p(2×2)-reconstructed Si(100) slab (initially adsorbate-free, tilted dimers) with HF added at an areal density of 1.7 nm⁻², recoil ejection of H from the surface, H coordinated to 1 Si of the surface, topmost atom 0.07 Å higher, H kicked straight out along the normal, lateral cell area 1.18 nm², 0 K | r2SCAN (remark: Bader's method divides the host's own bonds unreliably) | average net atomic charge (Bader) per Si atom bonded to it before the recoil is applied 0.60 e
Zr-doped 180° (010) domain wall (Zr on the Hf site) in the polar orthorhombic Pca2_1 phase of Hf0.5Zr0.5O2, with the tetragonal pattern kept and the polar layers in register, cations ordered in planes that alternate along c, at -2% biaxial strain across the polar axis, charge 0, defect at (0, 0, 0) of the non-polar parent's cell, one defect per 53 Å² of wall, wall moving with oxygen staying in its cation tetrahedron | HSE06 on r²SCAN+rVV10 geometries (remark: not checked against measurements) | intrinsic domain-wall motion barrier (no defect) for the same wall area 0.098 eV
amorphous Al2O3 surface with an OH density of 7.2 nm⁻², reaction Mo(CO)6 → Mo(CO)5* + CO at a full inhibitor layer of butylamine (bound by BuNH2 + OH* → C4H10N* + H2O; 3.6 per nm²), less one molecule per cell,, 1.11 nm² slab cell, gas phase at 10 Pa | transition-state theory on optB88-vdW//r²SCAN+rVV10 (remark: not checked against measurements; one patch of a glass that a learned potential made; the separated products may be too high; the slab has a lower form; with estimated vibrations) | −k_B d ln k_des/d(1/T) of the gaseous product at 250 °C 0.36 eV | common logarithm of k_des in s⁻¹ for the volatile product at 250 °C 12.2
α-quartz silicon dioxide, nearest-neighbor C_Si–Cu_i pair, ground-state configuration in each charge state | DD-r²SCAN (remark: the supercell may bias an open shell's anisotropy; not checked against measurements) | lowest eigenvalue of the elastic dipole tensor in charge state +2, with the Fermi level at the VBM (positive for lattice expansion) -9.8 eV | intermediate principal value of the elastic dipole tensor (positive = expansive) for charge state +2, Fermi level at the VBM -5.9 eV | most positive principal value of the elastic dipole tensor for charge state +2, Fermi level pinned at the VBM (positive for an expansive defect) 6.9 eV
β-trisilicon tetranitride, interstitial magnesium (Mg_i) diffusion, path: the lowest for long-range travel along one line, charge +2 | r2SCAN (remark: not checked against measurements) | lowest eigenvalue of the saddle-point elastic dipole tensor relative to the orientation-averaged ground state (positive for lattice expansion) -0.6 eV | ΔP_2 (ΔP_1 ≤ ΔP_2 ≤ ΔP_3), principal values of the saddle-point elastic dipole minus the orientation-averaged ground-state dipole, positive = expansive 0.4 eV | largest eigenvalue of ΔP_ij = P_ij(saddle) − ⟨P_ij(ground state)⟩ averaged over orientations (positive for lattice expansion) 0.4 eV
reaction Si2Cl6(a) → SiCl2SiCl3(a) + Cl(a) on IrSi(011), Si termination, b < a < c axis convention | harmonic transition-state theory on RPBE//rev-vdW-DF2 (remark: the reactant is unbound in this method, so this means little) | log10 of the forward rate constant in s⁻¹ at 200 °C 0.7 | log10 of the forward rate constant in s⁻¹ at 300 °C 2.7 | log10 of the forward rate constant in s⁻¹ at 400 °C 4.1
Ge dangling-bond site (backing atoms Ge, Ge, O) with incorporated hydrogen in the vicinity of the interface of Al2O3 with (001)-oriented Ge, d = 0.8 Å into Ge, interface 1: upper Ge(001)/Al2O3 | r2SCAN (remark: one site in one model; a lower structure may be missing; not checked against measurements) | BE w.r.t. interstitial H at 6.8 Å into Ge (BE > 0 if bound, E_F = E_VBM of Ge) 2.05 eV | E_bind w.r.t. interstitial H lying 6.8 Å into the Ge (mid-gap Fermi energy in Ge, positive for exothermic binding) 2.05 eV | binding energy with respect to the hydrogen interstitial 6.8 Å deep in the germanium (positive when bound) for a Fermi level at the germanium conduction band edge 1.87 eV
cubic aluminium antimonide (AlSb) (No. 216), slip by 1/2[1-10] on (111), glide set | LDA on r²SCAN geometries (remark: not checked against measurements) | unstable SFE with out-of-plane relaxation only 2917 mJ/m²
hexagonal molybdenum monophosphide (MoP) (No. 187), free-standing 3.02 nm thick (0001) film, thickness 19 atomic layers, two P-terminated surfaces, T = 300 K, I ∥ [1-100] | r2SCAN (remark: not checked against measurements) | G_ball/W (ΔE_F = -0.2 eV) 19.9 G₀/nm | G_ball/W (ΔE_F = -0.1 eV) 19.6 G₀/nm | G_ball/W (ΔE_F = +0.1 eV) 22.3 G₀/nm | G_ball/W (ΔE_F = +0.2 eV) 22.7 G₀/nm
amorphous InGaZnO4 (cooled at 270 K/ps), O atom (bonded to 1 In and 3 Zn; 3.99 Å from the defect) at an O vacancy holding one H (charge -1; as H on metal; the missing O was bonded to 1 In and 3 Zn; nearest metals In at 1.6 Å, In at 1.8 Å, Zn at 2.0 Å, Zn at 3.6 Å and In at 3.9 Å) | HSE06 on r²SCAN geometries (remark: such values missed their lab check; a learned potential made the glass; metals trap two of the electrons, and in HSE06 such forms are almost never as stable as charge +1; includes a lasting rearrangement of the glass) | ¹⁷O quadrupole coupling C_Q (eQV_zz/h) 2.20 MHz
Mn single atom on pristine 1T-phase SnS2 monolayer, free-standing | HSE06+rVV10 on r²SCAN+rVV10 geometries (remark: the same calculation in r2SCAN+rVV10 missed its lab check) | E_ads at the most favorable site, referenced to the isolated atom, positive for binding 2.83 eV | transition-state energy for penetration relative to the free atom 0.12 eV
the gas-phase dissociative ionization e⁻ + CH3CF2 → CF2⁺ + CH3 + 2 e⁻, parent molecule: 1,1-difluoroethyl radical | ωB97M-V//ωB97X-D3(BJ) (remark: not checked against measurements) | thermodynamic threshold energy at 0 K 13.88 eV